Simulation summary

Formula	Case	Theory	Remark	Result
interstitial B at the Σ5 (310)[001] symmetric tilt grain boundary in θ-CuAl2	one solute atom per 0.91 nm²	DFT (PBEsol)	not checked against measurements	segregation energy from an interstitial site in bulk CuAl2 (negative if bound) (most stable site) -0.34 eV
interstitial H at the metastable form of the coincidence interface of Al-terminated θ-CuAl2(001) with Ta-terminated WC-type TaN(0001)	one solute atom per 1.08 nm², matched at 3:15 surface cells, rotated by 15°, TaN strained by 0.1% and -3.7%	r2SCAN meta-GGA	not checked against measurements; an idealized interface, with no sites tried inside the TaN; the clean interface may be only metastable	segregation energy from an interstitial site in bulk CuAl2 (negative if bound) (most stable site) -0.42 eV
interstitial H at the coincidence interface of Al-terminated θ-CuAl2(001) with two sheets of graphene	most stable interstitial site, one solute atom per 1.08 nm², matched at 3:20 surface cells, rotated by 15°, graphene strained by 3.5% and -0.4%	r²SCAN+rVV10	not checked against measurements; an idealized interface, with no sites tried inside the graphene	segregation energy from an interstitial site in bulk CuAl2 (negative if bound) -0.54 eV